Simulation summary

We ran r²SCAN + harmonic transition-state theory on diffusion of interstitial O in titanium (Ti) in P6$_{3}$/mmc (fastest diffusion direction, nearly isotropic, p(H$_{2}$O) = p(H$_{2}$) = 1 bar, assuming a dilute solution and no compound formation) (remark: this method missed its lab check on diffusivities; beyond the dilute limit, so only a formal value) and found that its log10 permeability in atoms/(m·s) at 100 °C is 40.8, its log10 permeability in atoms/(m·s) at 400 °C is 31.8 and its log10 permeability in atoms/(m·s) at 800 °C is 27.8.
When interstitial Ta in monoclinic HfO2 in P21/c (charge 0, spin 1/2, about C1 symmetry, nucleus: Hf with 7 O at 2.02 to 2.23 Å, 3.35 Å from the atom with the most spin) is calculated with HSE06 hybrid DFT (remark: hardly checked against measurements for such a metal; the orbital term is left out, and may be large; the isotropic part lacks core polarization), the ¹⁷⁷Hf Fermi contact hyperfine interaction is 7.93 MHz and the dipolar ¹⁷⁷Hf hyperfine coupling constant T (A∥ = a$_{iso}$ + 2T) is 0.20 MHz.
We ran GGA-PBEsol on the (31$\bar{4}$4) twin boundary in hcp Hf (remark: not checked against measurements; may depend on the cell's size) and found that its work of separation is 3.25 J/m².
When a Zn atom (bonded to 4 O at 1.92 to 2.06 Å) in low-density a-InGaZnO$_{4}$ (ρ = 5.24 g/cm³) (defect-free, melt-quenched sample 4) is calculated with LAK on r²SCAN geometries (remark: such values missed their lab check; a learned potential made the glass), the C_Q(⁶⁷Zn) is 26.8 MHz.
When perovskite-type SrTiO$_{3}$ ((111) film at +0.5% biaxial strain, space group Cc, pseudocubic axes a ≤ b ≤ c) is calculated with PBEsol on r²SCAN+rVV10 geometries (remark: not checked against measurements; its symmetry isn't settled), the ⟨Z*$_{aa}$⟩ of O is -3.18 e, the average O Born charge Z* parallel to b is -3.20 e and the ⟨Z*$_{cc}$⟩ of O is -3.20 e.
We ran rev-vdW-DF2 on Ni in place of one Si atom 0.6 Å below the Ni-terminated δ-Ni2Si(100) surface (indexed with b < a < c) (remark: this method missed its lab check on pure metals; the clean slab may be magnetic) and found that its substitution energy relative to bulk Si and ferromagnetic bulk Ni is 2.07 eV.
When a surface Ir atom (bonded to 9 Ir, and to O of the adsorbate; 1.2 Å below the adsorbate-free surface's top heavy atom; one of 2 alike) beside reacted CF3COOH (split into C2F3O2 (on Ir) and H (on O)) on O-covered Ir(111) (0.25 ML, fcc sites, 2×2) (adsorbed at a surface density of 0.98 × 10¹⁴ per cm²) is calculated with PBEsol ΔSCF on r²SCAN+rVV10 geometries (remark: its lab check passed, but had no case like this; other products may be lower), the Ir 4f7/2 core-electron binding energy (CEBE) from E$_{F}$ on a scale anchored to one measured line is 60.60 eV and the XPS chemical shift of Ir 4f7/2 from the substrate component is -0.21 eV.
When TiO$_{2}$ (anatase, 16 f.u.) with Ti partially replaced by 1 Al and 1 P (lowest-energy config. found, stress σ = 0, s.g. P1, ideal anatase axes a ≤ b) is calculated with GGA-PBEsol (remark: the same calculation in r2SCAN+rVV10 missed its lab check; the cell is polar, so this may be a frozen ferroelectric's response), the frequency of the soft mode polarized along a is 267 cm⁻¹, the wavenumber of the soft transverse optical phonon polarised along b is 199 cm⁻¹, the soft-mode frequency (E ∥ c) is 317 cm⁻¹, the fraction of the a-axis ionic permittivity due to the soft mode is 0.19, the ratio of the soft-mode dielectric strength to the ionic permittivity along b is 0.12 and the ratio of the soft-mode dielectric strength to the ionic permittivity along c is 0.13.